[SevenNet-l3i5 (machine-learned potential)] rhombohedral KLiNb2O6 (R3): E_f = -2.42 eV atom⁻¹
[Tersoff (force field)] zinc blende Si0.5Ge0.5, 1 + 1 superlattice: V/N = 21.3 A^3/atom
[AM05] anti-CdI2-type silver subfluoride: E_f = -0.68 eV atom⁻¹ [observed: formation enthalpy = -50.3 kcal/mol]
[PBE] Pt3PdSi2Ge2 (P1), 2 + 2 superlattice: theoretical E_gap = 0.00 eV
[MACE-MPA-0 (machine-learned potential)] monoclinic ordered PtGe0.25Si0.75 (Pm): G_Hill = 60.96 GPa, E_VRH = 164.6 GPa, maximum zone-centre vibrational frequency of the computational cell = 364.4 cm⁻¹
[r2SCAN] monoclinic Hf2Zr2CN3 (Cm), 4 + 4 superlattice: V/N = 12.0 A^3/atom
[PBE] MoSSe, nanosheet, two layers, parallel, Se over Mo (remark: doubtful): electron affinity χ = 5.06 eV
[PBE] Fe2Pt3PdNi2 (Pmm2): lattice parameter a = 3.773 Å, unit-cell edge length b = 3.839 Å, c-axis length = 7.564 Å, theoretical density = 13.95 g/cm³, average nearest-neighbour interatomic distance = 2.625 Å, average distance between Fe and its 12 nearest neighbours = 2.686 Å
[PBE] L10 NiFe: lattice parameter a = 2.510 Å, c-axis length = 3.582 Å, theoretical density = 8.426 g/cm³, average nearest-neighbour interatomic distance = 2.510 Å, average distance between Ni and its 12 nearest neighbours = 2.518 Å [observed: a = 2.533, c = 3.582 Å (tetrataenite, X-ray diffraction); NiFe (tetrataenite, P4/mmm): density = 8.28 g/cm³]
[PBE] hexagonal Mg2AuAgCd2 (P-6m2): V/N = 20.1 A^3/atom
[PBE+D3(BJ)] 3R-molybdenum diselenide: ε(0) = 15.1 [observed: MoSe2 (2H, P63/mmc): static permittivity = 17.8 (in the basal plane, infrared reflectivity)]
[r²SCAN+rVV10] ScSbSeTe2, sheet (remark: doubtful: it includes the strain energy of another functional's geometry): E_f = -0.74 eV atom⁻¹